Calculated properties

monoclinic Cu1 O2 Zn1 (#12) by r2SCAN -> formation enthalpy -1.1 eV per atom
rhombohedral Ir1 Se6 Sn1 Te1 (#148) by r2SCAN+rVV10 -> formation enthalpy -0.3 eV per atom
CuC (R-3m) by r2SCAN+rVV10 -> formation enthalpy 0.0 eV per atom
tetragonal La2 Mo2 O7 (#88) by r2SCAN+U -> formation enthalpy -2.9 eV per atom